Computed values

| crystal | system | functional | remark | result |
|---|---|---|---|---|
| CH3N(C)CH2C(CH3)O* + O* → CH3N(C)CH2C(CH2)O* + OH* step on the (111) surface of Ni | - | rev-vdW-DF2 | not checked against measurements | reaction energy at infinite separation of the adsorbed species -0.16 eV |
| surface reaction C6H6(ads) + O(ads) → cyclo[CCHCHCHCHCH](ads) + OH(ads) on Rh(100) | - | RPBE//rev-vdW-DF2 | not checked against measurements | reaction energy at infinite separation of the adsorbed species 0.81 eV |
| Langmuir–Hinshelwood step N2H4* + Cl* → NH2NH* + HCl* on the (0001) surface of Ru precovered with 5.9 Cl per nm² | 1.02 nm² cell | RPBE//rev-vdW-DF2 | not checked against measurements | reaction energy at infinite separation of the adsorbed species 0.98 eV |
| a-SiO2 at a surface coverage of 4.1 OH/nm² | reaction O-H* + O-Ti(C5H5)(NMe2)2* → (O)2Ti(C5H5)(NMe2)* + HNMe2 (later ligand exchange; following O-H* + TiCp(NMe2)3 → O-Ti(C5H5)(NMe2)2* + HNMe2; the grafted Ti is bonded to one O of the surface), 1.45 nm² cell | r2SCAN+rVV10 | not checked against measurements; one patch of a glass that a learned potential made | reaction energy to the separated products 0.06 eV; ΔE_rxn,sep at the best site found -0.03 eV; reaction energy with the products still adsorbed -0.43 eV; gaseous product desorption energy 0.49 eV |